Calculations on the reaction HfH(cyclo[CCHCHCHCH])Cp(NH)* → Hf(cyclo[CCHCHCHCH])Cp(NH)* + H* on Hf/N-terminated HfN(100) with rev-vdW-DF2 yield a d(Hf–H) at the transition state for the bond being cleaved of 3.33 Å, a TS imaginary mode frequency with a frozen slab (absolute value) of 215 cm^-1, a net adsorbate charge at the transition state from Bader analysis of -1.54 e and an E_ZPE(TS) − E_ZPE(IS) of -0.07 eV.